compound; space group; case; theory; DP constant for holes [eV]
Be2GeN4Si; I-4; temperature: 300, bands: hse06, carriers: holes, doping: 19; strained cells' levels (r²SCAN, without spin-orbit coupling); 2.0